Computed values

With r²SCAN+rVV10, we obtain for HfN(100) on a Nd(0001) substrate a W$_{sep}$ of 2.22 J/m², a minimum interfacial distance of 2.67 Å and a work function of HfN minus that of Nd of -1.14 eV.
With r²SCAN+rVV10, we obtain for P63/mcm Hf5Ge3(10-10) on Pm-3m NbIr3(110) a W$_{sep}$ of 5.71 J/m², a minimum interfacial distance of 2.42 Å and a work function of Hf$_5$Ge$_3$ minus that of NbIr$_3$ of -0.83 eV.
Calculations on Ru$_5$Si$_3$(010) on a Cu$_2$MgSiSe$_4$(010) substrate with r²SCAN+rVV10 (remark: this method failed a lab check: work of separation) yield a W$_{sep}$ of 1.22 J/m².
Calculations on CdP$_2$(100) on a PtF$_4$(110) substrate with r²SCAN+rVV10 yield a W$_{sep}$ of 1.40 J/m², a minimum interfacial distance of 2.21 Å and an interface dipole of -3.52 eV.
Calculations on PaN(111) on a Sn(101) substrate with r²SCAN+rVV10 yield a W$_{sep}$ of 2.69 J/m², a minimum interfacial distance of 3.24 Å and a work function of PaN minus that of Sn of -0.58 eV.
Calculations on In$_4$Sn$_3$O$_{12}$(001) on an InSe(0001) [P6$_3$/mmc] substrate with r²SCAN+rVV10 yield a W$_{sep}$ of 0.32 J/m², a minimum interfacial distance of 2.88 Å and an interface dipole of 0.49 eV.
With r²SCAN+rVV10, we obtain for RuAl(110) on AlF3(11−20) (rhombohedral trifluoride structure) (remark: this method failed a lab check: a work of adhesion's change between two substrates) a W$_{sep}$ of 0.36 J/m², an interfacial work of adhesion (bounded above by 2γ of the metal) of 0.36 J/m² and a θ$_c$ of 150 °.
Calculations on Mg(0001) bonded to zinc blende-structured SiC(110) with r²SCAN+rVV10 (remark: this method failed its lab check) yield a W$_{sep}$ of 2.19 J/m², an interfacial work of adhesion (bounded above by 2γ of the metal) of 1.33 J/m² and a θ$_c$ of 0 °.